compound, symmetry, functional, result
Cs2Mg3ScF12, R-3m, r2SCAN, quadrupole coupling size (Mg) 2.15 MHz; highest NQR line (Mg) 0.626 MHz; field gradient Vzz (Sc) 0.82 ×10²¹ V/m²; field gradient's asymmetry (Sc) 0.00; quadrupole coupling size (Sc) 4.35 MHz; highest NQR line (Sc) 0.931 MHz
LaCrTaO6, P-31c, r2SCAN+U, quadrupole coupling size (Cr) 36.1 MHz; highest NQR line (Cr) 18.1 MHz; field gradient Vzz (Ta) 9.75 ×10²¹ V/m²; field gradient's asymmetry (Ta) 0.00; quadrupole coupling size (Ta) 747 MHz; highest NQR line (Ta) 160 MHz
Sr2FeAlO6, Fm-3m, r2SCAN+U, quadrupole coupling size (O) 7.38 MHz; highest NQR line (O) 2.21 MHz
Rb3Sr2SbO6, C2/m, r2SCAN, quadrupole coupling size (Sb) 19.6 MHz; highest NQR line (Sb) 5.74 MHz
Nb2VSb, P4_2/mmc, r2SCAN, quadrupole coupling size (V) 2.22 MHz; highest NQR line (V) 0.476 MHz; field gradient Vzz (Sb) 6.08 ×10²¹ V/m²; field gradient's asymmetry (Sb) 0.15; quadrupole coupling size (Sb) 79.8 MHz; highest NQR line (Sb) 23.8 MHz
NaNbF5, C2/c, r2SCAN, quadrupole coupling size (Nb) 87.0 MHz; highest NQR line (Nb) 14.3 MHz
Ba2BiMgSe5, Cmc2_1, r2SCAN+rVV10, quadrupole coupling size (Mg) 8.85 MHz; highest NQR line (Mg) 2.66 MHz
CsLi2Cl3, Pbcn, r2SCAN+rVV10, quadrupole coupling size (Li) 0.048 MHz; highest NQR line (Li) 0.024 MHz
Au2InGaSe4, I-4, r2SCAN+rVV10, quadrupole coupling size (Ga) 0.426 MHz; highest NQR line (Ga) 0.213 MHz; field gradient Vzz (Se) -11.0 ×10²¹ V/m²; field gradient's asymmetry (Se) 0.83
Mg8Pd2Cu, C2/m, r2SCAN, quadrupole coupling size (Cu) 6.65 MHz; highest NQR line (Cu) 3.50 MHz
CoSO4, Pmn2_1, r2SCAN+U, quadrupole coupling size (S) 4.50 MHz; highest NQR line (S) 2.25 MHz
GeS, P4_2/mnm, r2SCAN, quadrupole coupling size (S) 1.53 MHz; highest NQR line (S) 0.841 MHz
Ta2Co2GaSb, I-42d, r2SCAN, quadrupole coupling size (Co) 25.3 MHz; highest NQR line (Co) 4.91 MHz; field gradient Vzz (Ga) -1.64 ×10²¹ V/m²; field gradient's asymmetry (Ga) 0.00; quadrupole coupling size (Ga) 6.77 MHz; highest NQR line (Ga) 3.38 MHz
Y3Ni2Ge2, Immm, r2SCAN, quadrupole coupling size (Ge) 16.7 MHz; highest NQR line (Ge) 2.69 MHz
MnNbO4, I-4m2, r2SCAN+U, quadrupole coupling size (Nb) 33.4 MHz; highest NQR line (Nb) 5.57 MHz
SrCoRhGe2, I-4m2, r2SCAN, quadrupole coupling size (Co) 29.8 MHz; highest NQR line (Co) 6.38 MHz; field gradient Vzz (Rh) -0.95 ×10²¹ V/m²; field gradient's asymmetry (Rh) 0.36; field gradient Vzz (Ge) 7.42 ×10²¹ V/m²; field gradient's asymmetry (Ge) 0.13
Sc2MgZrRh4, R-3m, r2SCAN, quadrupole coupling size (Mg) 0.285 MHz; highest NQR line (Mg) 0.085 MHz; field gradient Vzz (Zr) 0.52 ×10²¹ V/m²; field gradient's asymmetry (Zr) 0.00; quadrupole coupling size (Zr) 2.19 MHz; highest NQR line (Zr) 0.658 MHz
TiS, Pnma, r2SCAN, quadrupole coupling size (S) 2.54 MHz; highest NQR line (S) 1.27 MHz
RbNa2ScCl6, C2, r2SCAN+rVV10, quadrupole coupling size (Sc) 0.548 MHz; highest NQR line (Sc) 0.117 MHz
MgCu2Ge, Cmcm, r2SCAN, quadrupole coupling size (Cu) 11.7 MHz; highest NQR line (Cu) 5.87 MHz; field gradient Vzz (Ge) 3.70 ×10²¹ V/m²; field gradient's asymmetry (Ge) 0.55; quadrupole coupling size (Ge) 17.5 MHz; highest NQR line (Ge) 2.85 MHz
Ca8MgPd2, C2/m, r2SCAN, quadrupole coupling size (Pd) 36.7 MHz; highest NQR line (Pd) 10.7 MHz
CaAlSiH, P3m1, r2SCAN, quadrupole coupling size (Al) 7.18 MHz; highest NQR line (Al) 2.15 MHz; field gradient Vzz (Si) -0.54 ×10²¹ V/m²; field gradient's asymmetry (Si) 0.00; field gradient Vzz (H) 0.45 ×10²¹ V/m²; field gradient's asymmetry (H) 0.00
Ba3YScS6, R-3c, r2SCAN+rVV10, quadrupole coupling size (S) 1.34 MHz; highest NQR line (S) 0.690 MHz
Ti4Rh7Ge6, Im-3m, r2SCAN, quadrupole coupling size (Ge) 4.54 MHz; highest NQR line (Ge) 0.757 MHz
LaPd2Zn, R-3m, r2SCAN, quadrupole coupling size (Pd) 137 MHz; highest NQR line (Pd) 41.0 MHz; field gradient Vzz (Zn) 7.41 ×10²¹ V/m²; field gradient's asymmetry (Zn) 0.00; quadrupole coupling size (Zn) 21.9 MHz; highest NQR line (Zn) 6.56 MHz
KCaReH9, Pnma, r2SCAN, quadrupole coupling size (Ca) 1.21 MHz; highest NQR line (Ca) 0.260 MHz; field gradient Vzz (Re) 5.91 ×10²¹ V/m²; field gradient's asymmetry (Re) 0.40; quadrupole coupling size (Re) 277 MHz; highest NQR line (Re) 80.8 MHz
SrCaSn2O6, Pmc2_1, r2SCAN, quadrupole coupling size (Ca) 2.36 MHz; highest NQR line (Ca) 0.505 MHz; field gradient Vzz (Sn) 1.19 ×10²¹ V/m²; field gradient's asymmetry (Sn) 0.82
ScPt4ZnGa2, P4/mmm, r2SCAN, quadrupole coupling size (Zn) 4.65 MHz; highest NQR line (Zn) 1.40 MHz
Mg7Ni2Cu2, C2/m, r2SCAN, quadrupole coupling size (Cu) 11.9 MHz; highest NQR line (Cu) 6.38 MHz
Ca2HfZrAs4, P2/m, r2SCAN, quadrupole coupling size (Zr) 8.63 MHz; highest NQR line (Zr) 2.59 MHz
BaNi2V2O8, R-3, r2SCAN+U, quadrupole coupling size (Ni) 1.30 MHz; highest NQR line (Ni) 0.651 MHz; field gradient Vzz (V) -0.26 ×10²¹ V/m²; field gradient's asymmetry (V) 0.00; quadrupole coupling size (V) 0.325 MHz; highest NQR line (V) 0.070 MHz
Ca2LaRuO6, P2_1/c, r2SCAN, quadrupole coupling size (La) 71.0 MHz; highest NQR line (La) 14.7 MHz; field gradient Vzz (Ru) -2.65 ×10²¹ V/m²; field gradient's asymmetry (Ru) 0.70; quadrupole coupling size (Ru) 29.5 MHz; highest NQR line (Ru) 8.21 MHz